{"compound": "monoclinic Cd2Ca3As4", "space_group": "C2/m, monoclinic", "method": "DFT (PBEsol)", "remark": "without LO-TO splitting", "top optical phonon [cm-1]": 215}
{"compound": "orthorhombic Ta2SiC", "space_group": "Immm, orthorhombic", "method": "OFR2", "volume [Å³/atom]": 14.5}
{"compound": "tetragonal PtTiSc2N", "space_group": "P4/mmm, tetragonal", "method": "DFT (PBEsol)", "elastic constant C33 [GPa]": 331.4, "elastic constant C44 [GPa]": 67.94, "Poisson's ratio (Hill average)": 0.287, "longitudinal speed of sound in a polycrystal [km/s]": 5.923, "transverse speed of sound in a polycrystal [km/s]": 3.237, "elastic Debye temperature [K]": 435.0}
{"compound": "trigonal RhLiRbCsBr6", "space_group": "P3m1, trigonal", "system": "biaxial ε∥ = +1.5%, (11-20) plane", "method": "DFT (PBEsol)", "volume [Å³/atom]": 30.6}